Q: What does DFT-LDA give for Zr8Ga2BC in P422, no. 89?
A: The energy of formation is -0.41 eV per atom.